DFT results

1. B4N3P in No. 8, substitutional silicon impurity at the nitrogen site (site 2 of 3), 1-in-12 replacement: PBEsol (remark: doubtful: it includes the strain energy of another functional's geometry) substitutional energy 4.8 eV
2. In6PAs5 in No. 156, substitutional selenium impurity at the arsenic site (site 2 of 5), 1-in-20 replacement: r2SCAN (remark: doubtful) substitutional energy -0.1 eV
3. SnSi5 in No. 164, substitutional aluminum impurity at the silicon site (site 4 of 5), 1-in-30 replacement: r2SCAN substitutional energy 0.4 eV
4. Si2GeC in P63mc, B substituting for C, 1 in 8: PBE substitutional energy -1.3 eV
5. NbSi3C4 in No. 156, substitutional phosphorus impurity at the silicon site (site 2 of 3), 1-in-12 replacement: r2SCAN substitutional energy 1.0 eV
6. TaSiC2 in No. 156, substitutional aluminum impurity at the silicon site (site 3 of 3), 1-in-9 replacement: PBEsol substitutional energy -0.3 eV
7. Si4GeC3 in P-43m, N substituting for Ge, 1 in 4: vdW-DF2 (remark: doubtful: it includes the strain energy of another functional's geometry) substitutional energy -4.0 eV
8. ZrSSe in No. 1, substitutional gallium impurity at the zirconium site (next to 3 S and 3 Se), 1-in-12 replacement: MACE-MPA-0 (machine-learned potential) (remark: doubtful: it includes the strain energy of another functional's geometry) substitutional energy 3.9 eV
9. TaTiC2 in No. 166, substitutional zirconium impurity at the tantalum site, 1-in-8 replacement: r2SCAN substitutional energy -0.5 eV
10. GaAl in R-3m, Sn substituting for Al, 1 in 16: MACE-MPA-0 (machine-learned potential) substitutional energy 0.4 eV
11. BiSb3SeTe5 in No. 160, substitutional phosphorus impurity at the selenium site, 1-in-4 replacement: PET-OMat-S+D3(BJ) (machine-learned potential) substitutional energy 0.9 eV
12. Al3Ga3As5Sb in No. 156, substitutional silicon impurity at the arsenic site (site 3 of 5), 1-in-15 replacement: PET-OMat-S (machine-learned potential) substitutional energy 1.1 eV
13. Si2C3 in No. 119, substitutional boron impurity at the carbon site (site 4 of 4), 1-in-30 replacement: PBE (remark: doubtful) substitutional energy 2.4 eV
14. BaSrTi2O6 in Pm, N substituting for O (site 4 of 4), 1 in 18: PBEsol substitutional energy 5.2 eV
15. Ta6ZrC7 in No. 12, substitutional phosphorus impurity at the carbon site (site 4 of 4), 1-in-21 replacement: r2SCAN (remark: doubtful: it includes the strain energy of another functional's geometry) substitutional energy 1.6 eV
16. SiGe in No. 156, substitutional tin impurity at the germanium site (site 2 of 6), 1-in-18 replacement: PBE+D3(BJ) substitutional energy 0.5 eV